First-principles data

1. LiScSn2O6 (R3), +2.4% uniaxial strain along [0001]: GGA-PBEsol energy relative to the unstrained structure 3.648 meV atom⁻¹, stress along the uniaxial loading direction (positive for tension) 4.283 GPa
2. pseudocubic Si₃P₄ (P-43m, #215), -0.75% biaxial strain in the (110) plane: vdW-DF energy relative to the unstrained structure 1.236 meV atom⁻¹, half-trace of the in-plane stress tensor (compression negative) -1.270 GPa
3. ordered BaSe₀.₂₅Te₀.₇₅ (Cmmm, #65), +1.6% biaxial strain in the (001) plane, other dimensions held: r2SCAN meta-GGA energy relative to the unstrained structure 4.940 meV atom⁻¹, half-trace of the in-plane stress tensor (compression negative) 1.131 GPa
4. Pb₂SnSe₂Te (P-3m1, #164), +4.5% biaxial strain in the (10-10) plane: r2SCAN meta-GGA energy relative to the unstrained structure 28.68 meV atom⁻¹, half-trace of the in-plane stress tensor (compression negative) 3.209 GPa